## orthorhombic LuZrNO2 (I212121, orthorhombic), pressure: 8 GPa
PBEsol results
calculated E_g: 2.2 eV

## cubic TiFeIrZn (F-43m, cubic), ++−− spin pattern
HSE06 results
electronic DOS in a window of about ±0.4 eV centered on the Fermi energy: 0.302 states/eV per atom
maximum local spin moment: 3.108 μB

## trigonal HfV2SSe5 (P3m1, trigonal)
LDA results
total magnetic moment per atom: 0.1 μB/atom

## monoclinic CoPS3 (C2/m, monoclinic)
PET-OMat-S (machine-learned potential) results
remark: doubtful: it includes the strain energy of another functional's geometry
ΔE_f: -0.2 eV/atom

## monoclinic Sr5LaN4 (C2/m, monoclinic), +1% (100) biaxial strain
r²SCAN results
first-shell Sr bond distance (max.): 2.779 angstrom

## tetragonal LaNiAs2 (P4/nmm, tetragonal)
LDA results
remark: doubtful: it includes the strain energy of another functional's geometry
ΔE_f: -0.9 eV/atom

## trigonal In2CF2 (P-3m1, trigonal)
r²SCAN results
C44: 66.88 GPa
VRH Poisson's ratio: 0.312
longitudinal sound speed in the polycrystalline material: 5.364 km s⁻¹
polycrystalline transverse sound velocity: 2.803 km s⁻¹
Debye temperature Θ_D from the average sound velocity: 395.5 K

## CsTmS2 (P63/mmc)
MACE-MPA-0 (machine-learned potential) results
ΔE_f: -1.8 eV/atom